GGA-PBE run on SnHfSSe3 (P3m1), substitutional As on the Se site (site 1 of 3), 1 out of 12 (remark: doubtful: it includes the strain energy of another functional's geometry) finished: substitutional energy = 2.06 eV
r2SCAN meta-GGA run on Ti6CN5 (P-1), neutral N vacancy (site 3 of 3), relative to the pure elements, supercell of 24 atoms finished: defect formation enthalpy ΔHf = 3.14 eV
MACE-MPA-0 (machine-learned potential) run on ZnMgHg2Cd2Te6 (C2) finished: transverse sound velocity vt of the polycrystalline aggregate = 1.540 km/s, θD from elastic constants = 156.7 K
r2SCAN meta-GGA run on BeCd3S2Se2 (Cmm2), neutral Cd-on-Be antisite, relative to the pure elements, supercell of 32 atoms finished: defect formation enthalpy ΔHf = 0.41 eV